[DFT (LDA)] monoclinic C7H4Br2Se [P21/m] (remark: doubtful): electron effective mass = 1.33 m₀
[SevenNet-0 (machine-learned potential)] tetragonal Au2BeF4 [I-42m]: cell volume per atom = 15 Å^3/atom
[DFT-PBEsol] Zr3TiS [Pm-3m]: cell volume per atom = 22 Å^3/atom
[DFT-PBEsol] hexagonal Al2BaFe2O7 [P63/m], at 4.5 GPa: cell volume per atom = 12 Å^3/atom
[DFT-r2SCAN] triclinic GaSSe [P1] (remark: doubtful): static ε_r = 10
[rev-vdW-DF2] Ge4S3Se [Pmm2] (remark: doubtful): direction-averaged hole mass m_h (harmonic mean) = 0.139 m₀
[B3PW91] SiNH6F [R3m], at 2 GPa: strong-absorption onset (α = 10 μm⁻¹) = 8.493 eV, optical reflectance for 589 nm light = 4.681 %, optical constant n at 589 nm = 1.552, imaginary part of the refractive index at 589 nm = 0.000, optical constant n at 193 nm = 1.717, imaginary part of the refractive index at 193 nm = 0.000
[DFT-r2SCAN] orthorhombic AlMn3V2 [Cmmm] (remark: doubtful): total magnetic moment per atom = 0.7 μB/atom
[DFT-r2SCAN] orthorhombic AgInSSe2Sr [Cmcm]: mass per unit volume = 5.770 g/cm^3, average nearest-neighbor distance ⟨d_NN⟩ = 2.683 Å, cell parameter a = 4.091 Å, cell length b = 13.19 Å, lattice parameter c = 10.67 Å, average In-site bond length (6 nearest neighbors) = 2.820 Å
[DFT-r2SCAN] rhombohedral CoMn3Si2V2 [R3m]: bulk modulus = 271 GPa
[DFT-PBEsol] tetragonal Co5MgTi4 [P4/mmm]: cell parameter a = 2.934 Å, lattice parameter c = 14.84 Å, mass per unit volume = 6.634 g/cm^3, average nearest-neighbor distance ⟨d_NN⟩ = 2.504 Å
[r²SCAN-L] rhombohedral AgI6In2Y [R3] (remark: doubtful: it includes the strain energy of another functional's geometry): formation energy from the elements = -1.0 eV per atom
[PBEsol+SOC] monoclinic FeRbSe2 [C2/c]: total magnetic moment per atom = 0.0 μB/atom
[rVV10] tetradymite-type Sb2SeTe2 [R-3m]: formation energy from the elements = -0.2 eV per atom
[DFT-r2SCAN] orthorhombic C5Si3W2 [Imm2], -3% uniaxial strain along [010]: cell parameter a = 3.165 Å, cell length b = 15.02 Å, lattice parameter c = 4.782 Å, mass per unit volume = 7.479 g/cm^3, average nearest-neighbor distance ⟨d_NN⟩ = 1.917 Å, shortest C–neighbor distance in the first coordination shell = 1.885 Å
[HSE03] cubic perovskite rubidium calcium hydride, +1.6% biaxial strain in the (001) plane (remark: doubtful): direction-averaged hole mass m_h (harmonic mean) = 1.904 m₀